First-principles data

[r2SCAN] (11-20)-oriented anti-CdCl2-type cesium oxide surface [R-3m], 10.3 Å film: ionization energy = 2.2 eV
[HSE06@PBE] (11-20)-oriented Mg3HgSTe3 surface [P3m1], 4.5 Å film: ionization energy = 6.1 eV
[HSEsol] (11-20)-oriented AlB2P3 surface [P3m1], 8.5 Å film: ionization energy = 5.7 eV
[PBEsol] BiSbS3, ultrathin sheet: ionization energy = 5.9 eV
[HSE06@PBE] MoSSe [P-3m1], ultrathin sheet, 2 layers: ionization energy = 4.8 eV
[r2SCAN] InSbTe3, ultrathin sheet (remark: doubtful): ionization energy = 4.9 eV
[optB88-vdW] (110)-oriented zinc blende cadmium oxide surface, 10.9 Å film: ionization energy = 5.9 eV
[PBEsol] Ga3AlAs4 [P3m1], (11-20) surface, 8.1 Å film: ionization energy = 5.2 eV
[HSE06@PBE] (110)-oriented lithium metagermanate surface [Cmc2_1], 9.5 Å film: ionization energy = 7.3 eV
[LDA] (010)-oriented titanium orthosilicate surface [Cmmm], 9.5 Å film: ionization energy = 7.8 eV
[HSE06@PBE] HfSSe [C2/m], ultrathin sheet, 3 layers: ionization energy = 6.2 eV
[HSE06@PBE] corundum-type In2O3 [R-3c], (10-11) surface, 9.2 Å film: ionization energy = 8.0 eV [experiment: In2O3 (Ia-3): ionisation energy = 8.15 eV]
[r2SCAN] (0001)-oriented tin dioxide surface [P3_121], 10.4 Å film: ionization energy = 7.6 eV [experiment: SnO2 (P42/mnm): ionisation energy = 7.9 eV]
[PBE+D3] antimony selenide, ultrathin sheet: ionization energy = 5.3 eV
[HSE06@PBE] (001)-oriented HfSnO4 surface [P2/c], 5.3 Å film: ionization energy = 7.3 eV
[HSE06@PBE] (11-20)-oriented 2H-silicon carbide surface, 9.2 Å film, hydrogen-capped: ionization energy = 5.7 eV